Computed values

| Compound | Space group | Functional | Result |
|---|---|---|---|
| ordered Mg0.75Zn0.25O | #139 | r2SCAN | atomic volume 9 Å³/atom |
| PbBi | P-6m2 | r2SCAN | total magnetic moment per atom 0.0 μB per atom |